First-principles data

## an O vacancy with added 2 H near the interface of amorphous Al2O3 on amorphous InGaZnO4, 2.5 Å into the amorphous InGaZnO4 from interface 2
r2SCAN results
remark: one site in one model; the passivant doesn't stay bonded at the defect; this method missed its lab check
bond length O-H (q = +4): 0.971 angstrom
oxygen–hydrogen harmonic stretching wavenumber, charge state +4: 3655 cm^-1
anharmonic ν(O-H), q = +4: 3463 cm^-1
harmonic O-D stretch wavenumber at charge state +4: 2661 cm^-1
anharmonic fundamental O–²H stretch wavenumber, charge state +4: 2559 cm^-1